gallium mononitride, In–Be complex (In_Ga–Be_i), charge +2, atom: Be with 3 N at 1.63 to 1.67 Å and 5 Ga at 2.24 to 2.57 Å, part of the defect by DFT-r2SCAN => net Bader charge on Be in the ground state 1.68 e
aluminium nitride, Be–Y complex (Be_Al–Y_Al), charge -1, atom: Be with 4 N at 1.74 to 2.03 Å, part of the defect by DFT-r2SCAN => net Bader charge on Be in the ground state 1.70 e
tetragonal elemental tantalum (P42/mnm), Be hopping between interstitial positions by DFT-r2SCAN => Bader charge of Be in the lowest-energy configuration 0.41 e, magnetic moment of Be in the lowest-energy state 0 μ_B, ΔV_rel (ground state) 9.9 Å3, shortest Be–Ta interatomic distance in the most stable configuration 2.17 angstrom